Task: estimate the ωB97M-V//r²SCAN+rVV10 result for the etch step (*Si)2(*SiH)SiH + Br2(g) → (*Si)2SiHBr + *SiHBr (Br2 breaking the Si-Si dimer bond) on Si(100)-(2×1) surface with every surface dimer terminated by one H per atom (simulation cell with a 1.18 nm² cross-section parallel to the surface) (remark: r2SCAN+rVV10 missed its lab check on barriers; a lower path may exist).
Answer: intrinsic barrier from the adsorbed state 0.78 eV, TS energy relative to separated reactants 0.57 eV, reverse barrier 3.32 eV and overall activation energy, taken as the largest climb from any state to a later one 0.78 eV

Q: What does RPBE//r²SCAN+rVV10 give for the reaction La-O-H* + Hf(NMe2)4 → La-O-Hf(NMe2)3* + HNMe2 (next cycle's ligand exchange; following O-H* + LaCp3 → O-La(C5H5)2* + CpH and then O-La(C5H5)2* + H2O → O-La(C5H5)(OH)* + CpH and then O-La(C5H5)(OH)* + H2O → O-La(OH)2* + CpH; the grafted La is bonded to two O and two OH of the surface) on α-cristobalite SiO2(101) with 4.9 single silanols per nm² (1.63 nm² cell) (remark: r2SCAN+rVV10 missed its lab check on barriers; a barrierless path may exist; a lower path may exist; other bonds change too)?
A: The forward reaction barrier from the adsorbed state is 0.53 eV.